Calculated properties

At the DFT-LDA level, the (010) facet of As₂Ga₃P (No. 44) (6.0 Å thick film) shows an electron affinity of 4.9 eV.
At the HSE06@PBE level, the (11-20) facet of Al₂CS (No. 160) (6.9 Å thick film) shows an electron affinity of 3.4 eV.
According to DFT (PBEsol), the (11-20) facet of ordered Cd₀.₄Zn₀.₆S (No. 160) (7.8 Å thick film) has an electron affinity of 4.0 eV.
According to r2SCAN+rVV10, the (11-20) surface of O3-NaCoO2 (R-3m) (8.7 Å film) has an electron affinity of 3.2 eV.
At the r2SCAN+rVV10 level, a two-dimensional structure of GeSSnTe (No. 38) (2 layers thick) (remark: doubtful) shows an electron affinity of 4.2 eV.
At the PBE+D4 level, the (100) facet of sodium aurate (No. 12) (6.0 Å thick film) shows an electron affinity of 4.6 eV.
According to RPBE, the (11-20) facet of lithium gallium telluride (No. 160) (4.3 Å thick film) has an electron affinity of 3.3 eV.
According to DFT-LDA, the (11-20) surface of InGaAsSb (R3m) (8.8 Å film) has an electron affinity of 4.1 eV.